Computed values

NbWTi₂O₈ [Cm] was studied in r2SCAN (remark: doubtful: the cell and its end members may not have kept one structure), where its energy of mixing from WTiO4 and NbTiO4 in the Cm structure equals -18.87 meV/atom.